Calculated properties

MS0 run on WSiGe (P3_212) finished: excess enthalpy over a mechanical mixture of P6222 WSi2 and P6222 WGe2 = 27.56 meV atom⁻¹
r2SCAN run on Hf3O (P6_322), substitutional fluorine impurity at the oxygen site, 1/6 substitution finished: mean density of states in a window of roughly ±0.4 eV centred on EF = 0.493 states/eV per atom
AM05 run on VGaMgS3Se (Cm) finished: magnetic moment = 0.3 μB/atom
LDA run on MoRh2Co (I4/mmm), (100) surface, 7.5 Å film finished: mean density of states in a window of roughly ±0.2 eV centred on EF = 1.402 states/eV per atom, spin polarization around the Fermi energy = -20.87 %, max. atomic spin moment ms = 1.588 Bohr magnetons
HSE06 run on GaBN2 (P3m1), (11-20) surface, d_slab = 5.7 Å finished: conduction band minimum below the vacuum level = 2.7 eV
TASK run on AlAg2AsS4 (P1) finished: computed largest energy gap near the Fermi level = 1.739 eV, computed occupied-unoccupied gap = 1.739 eV
vdW-DF2 run on HgZnS2 (Pmc2_1) (remark: doubtful: it includes the strain energy of another functional's geometry) finished: excess enthalpy over a mechanical mixture of P63mc ZnS and P63mc HgS = 16.90 meV atom⁻¹
optB88-vdW run on BiZnCoLa2 (P4/mmm), substitutional gold impurity at the zinc site, 1/6 substitution finished: mean density of states in a window of roughly ±0.4 eV centred on EF = 0.441 states/eV per atom
PBEsol run on Bi2Ga (I4/mmm) finished: bulk modulus = 47 GPa
HSE06 run on Ba2NaO6At (Fm-3m) (remark: doubtful) finished: hole effective mass mh* harmonically averaged over directions = 1.737 m₀
HSE06 run on InP (P42/mnm), (100) surface, 14.3 Å film finished: surface energy = 0.4 J/m²; vs experiment: InP (F-43m): surface energy 0.86 J/m² (single crystal, (110) face, indentation bend fracture)
PBEsol run on Zn3Ti2Hf (P4/mmm) finished: elastic constant C44 = 98.94 GPa, ν_VRH = 0.318
HSE12s+SOC run on Sr5Se4Te (I4/m), (100) surface, d_slab = 19.9 Å finished: computed band gap Eg = 2.7 eV
PBEsol run on NbTa3C (C2/m), (110) surface, d_slab = 12.5 Å finished: surface energy = 3.4 J/m²
HSE06 run on Ni2Y2Se (R-3m), (10-11) surface, d_slab = 13.4 Å finished: computed band gap Eg = 0.0 eV
PBEsol run on Ni4HfP2 (P4_2/mnm) finished: mean density of states in a window of roughly ±0.4 eV centred on EF = 0.665 states/eV per atom
HSE06 run on MgBa (P4/mmm), (101) surface, d_slab = 12.1 Å finished: mean density of states in a window of roughly ±0.2 eV centred on EF = 0.842 states/eV per atom
r2SCAN run on Pt3TeS2Se3 (P3m1), neutral selenium-site vacancy (site 3 of 3), calculated in a cell of 36 atoms finished: mean density of states in a window of roughly ±0.4 eV centred on EF = 0.266 states/eV per atom
SCAN+rVV10 run on Y6P5As (C2/m), neutral argon interstitial defect, calculated in a cell of 36 atoms finished: mean density of states in a window of roughly ±0.4 eV centred on EF = 0.079 states/eV per atom
AM05 run on CuCoMo2Nb2Ti2 (P-4m2) (remark: doubtful: it includes the strain energy of another functional's geometry) finished: excess enthalpy over a mechanical mixture of F-43m TiNbMoCo and F-43m TiNbMoCu = 13.69 meV atom⁻¹
PBEsol run on Cd5S4Se (I-4), (100) surface, d_slab = 9.3 Å finished: conduction band minimum below the vacuum level = 4.7 eV
HSE06 run on BiIn5Au6 (R32) finished: mean density of states in a window of roughly ±0.4 eV centred on EF = 0.315 states/eV per atom
rev-vdW-DF2 run on NiIr2, (001) film, parent-cubic {110} orientation, thickness of about 12 Å, with replacement of the outermost iridium by copper finished: computed band gap Eg = 0.0 eV
r2SCAN+D4 run on Zn5Cd2S7 (R3m), substitutional phosphorus impurity at the sulfur site (site 5 of 7), 1/21 substitution finished: substitutional energy = 2.8 eV